compound  system  method  remark  result
an isolated pair of neutral S and Co atoms  lowest electronic state found, relative to the separate atoms  scalar-relativistic r2SCAN  not checked against measurements  V(r = 0.5 Å) 835.7 eV; V(r = 0.6 Å) 482.3 eV; V(r = 0.7 Å) 274.0 eV
isolated neutral Ne–Si diatomic system  lowest state found, referenced to the free atoms  scalar-relativistic CCSD(T)  not checked against measurements  V(r = 1.4 Å) 5.217 eV; V(r = 1.5 Å) 3.617 eV; V(r = 1.6 Å) 2.563 eV; V(r = 1.8 Å) 1.335 eV; V(r = 2 Å) 0.700 eV; V(r = 2.2 Å) 0.355 eV
isolated neutral Sc–Bi diatomic system  lowest state found, referenced to the free atoms  scalar-relativistic ωB97M-V  not checked against measurements; lacks spin-orbit coupling, which matters here  V(r = 1.8 Å) 8.677 eV; V(r = 2 Å) 2.818 eV; V(r = 2.2 Å) 0.105 eV; V(r = 2.4 Å) -0.861 eV
isolated neutral Ne–As diatomic system  lowest state found, referenced to the free atoms  scalar-relativistic r2SCAN  not checked against measurements  V(r = 0.15 Å) 10970.1 eV; V(r = 0.2 Å) 6330.3 eV; V(r = 0.25 Å) 4050.9 eV; V(r = 0.3 Å) 2662.2 eV; V(r = 0.35 Å) 1805.1 eV; V(r = 0.4 Å) 1262.9 eV